Calculated properties

| compound | case | theory | remark | result |
|---|---|---|---|---|
| Si(110) surface with all other surface sites capped by H | reaction SiH2Cl2(g) → SiHCl2* + H* (dissociative adsorption) at two bonded surface atoms (bare Si and bare Si), 1.25 nm² slab cell | transition-state theory on HSE06-D3(BJ)//r2SCAN+rVV10 with a CCSD(T) cluster correction | r2SCAN+rVV10 missed its lab check on barriers | log10 of the rate of crossing the barrier in s⁻¹ (from the gas at 1 Torr, per free site, 400 °C) 0.3; log10 of the rate of crossing the barrier in s⁻¹ (from the gas at 1 Torr, per free site, 600 °C) 0.5; log10 of the rate of crossing the barrier in s⁻¹ (from the gas at 1 Torr, per free site, 800 °C) 0.7; log10 of the rate of crossing the barrier in s⁻¹ (from the gas at 1 Torr, per free site, 1000 °C) 0.8; log10 of the rate constant of crossing the barrier in s⁻¹ (from the adsorbed state, 400 °C) 8.6; log10 of the rate constant of crossing the barrier in s⁻¹ (from the adsorbed state, 600 °C) 9.3 |
| SiO2 (amorphous, OH surface density 4.1/nm²) | etch step (*O)SiF3 + FNO(g) → *ONO + SiF4(g) (FNO breaking the last Si-O back bond; once the site has reacted with 2 HF), scission of the 1.60 Å bond at the Si with starting bonds Si-F 1.56, 1.57, 1.57 Å and Si-O 1.60 Å, in-plane cell area 1.45 nm² | transition-state theory on HSE06-D3(BJ)//r2SCAN+rVV10 with a ωB97M-V cluster correction | r2SCAN+rVV10 missed its lab check on barriers; a lower path may exist; one patch of a glass that a learned potential made; one site of one small amorphous model; the products lie above the transition state; the surface is metastable, as it has a lower form | log10 of the rate of crossing the barrier in s⁻¹ (from the gas at 1 Torr, per free site, 25 °C) 0.4; log10 of the rate of crossing the barrier in s⁻¹ (from the gas at 1 Torr, per free site, 250 °C) 0.9; log10 of the rate of crossing the barrier in s⁻¹ (from the gas at 1 Torr, per free site, 600 °C) 1.3; log10 of the rate constant of crossing the barrier in s⁻¹ (from the adsorbed state, 25 °C) 5.5; log10 of the rate constant of crossing the barrier in s⁻¹ (from the adsorbed state, 250 °C) 8.0; log10 of the rate constant of crossing the barrier in s⁻¹ (from the adsorbed state, 600 °C) 9.4 |